When CdSnAsP (I212121) is calculated with PBE+D3, the mixing enthalpy with respect to I4̄2d CdSnAs₂ and I4̄2d CdSnP₂ is 4.353 meV/atom.